DFT results

crystal; symmetry; system; functional; remark; isotropic hyperfine constant a(²⁵Mg) [MHz]; anisotropic ²⁵Mg hyperfine coupling constant b (A∥ = a + 2b) [MHz]
periclase (MgO); -; Vac(O)–Vac(O) pair, charge +1, spin 1/2, about D2h symmetry, nucleus: Mg with 5 O at 2.05 to 2.10 Å, 3.09 Å from the atom with the most spin, mean of 4 alike; PBEsol on HSE06 geometries; the isotropic part lacks core polarization; -8.02; -0.88
alpha-quartz SiO₂; P3₂21; Mg(Si)–C(O) pair, charge 0, spin 1, about C1 symmetry, nucleus: Mg with 4 O at 1.84 to 2.21 Å, part of the defect, 2.84 Å from the atom with the most spin; hybrid DFT (HSE06); "the ground state is unsure; the isotropic part lacks core polarization"; -1.39; -0.21